[r²SCAN] amorphous indium-gallium oxide (1:1 In:Ga), O atom (bonded to 1 In and 2 Ga; 3.84 Å from the defect) (the higher in coupling of 2 such) at an O vacancy with one H 2.4 Å away (charge -1; as H on metal; the missing O was bonded to 1 In and 2 Ga; the metals nearest to the vacant site are Ga at 1.3 Å, In at 1.9 Å, Ga at 2.2 Å, Ga at 3.6 Å and In at 3.6 Å) (remark: such values missed their lab check; a learned potential made the glass; metals trap two of the electrons, and in HSE06 such forms are almost never as stable as charge +1): quadrupole coupling C_Q of ¹⁷O = 5.47 MHz, field-gradient asymmetry η = 0.08
[LAK on r2SCAN geometries] amorphous In-Ga-Zn oxide (In:Ga:Zn = 2:3:1), O atom (bonded to 1 In and 2 Ga; 3.61 Å from the defect) at interstitial H (charge -1; as a hydroxyl; nearest metals Ga at 2.4 Å, Zn at 2.6 Å, In at 2.8 Å, Ga at 3.0 Å and Ga at 3.1 Å) (remark: such values missed their lab check; a learned potential made the glass; metals trap two of the electrons, and in HSE06 such forms are almost never as stable as charge +1; includes a lasting rearrangement of the glass): quadrupole coupling C_Q of ¹⁷O = 4.11 MHz
[r²SCAN] amorphous In-Zn oxide (In:Zn = 2:1), O atom (bonded to 3 In; 1.58 Å from the defect) at interstitial H (charge -1; as a hydroxyl; nearest metals In at 2.5 Å, Zn at 2.5 Å, In at 2.6 Å, In at 2.7 Å and In at 3.0 Å) (remark: such values missed their lab check; a learned potential made the glass; it may ionize in a larger cell; metals trap two of the electrons, and in HSE06 such forms are almost never as stable as charge +1): quadrupole coupling C_Q of ¹⁷O = 4.52 MHz, field-gradient asymmetry η = 0.49
[LAK on r2SCAN geometries] amorphous indium-gallium oxide (3:1 In:Ga), O atom (bonded to 2 In and 1 Ga; 2.81 Å from the defect) at interstitial H (charge -1; as H on metal; nearest metals In at 1.9 Å, In at 2.0 Å, Ga at 2.7 Å, In at 3.2 Å and In at 3.2 Å) (remark: such values missed their lab check; a learned potential made the glass; usually not the lowest form at this charge; includes a lasting rearrangement of the glass): quadrupole coupling C_Q of ¹⁷O = 5.61 MHz